Computed values

compound; space group; system; functional; volume [Å^3/atom]
LiSmSe2; R-3m; -; PET-OMat-S (machine-learned potential); 24.4
NbMoIr2Co4; Pm; 1/1 superlattice; SevenNet-0 (machine-learned potential); 13.0
CoSi; Pnma; -; HSE12; 11.0
Sr2GaNbO6; Fm-3m; -; SevenNet-0 (machine-learned potential); 12.8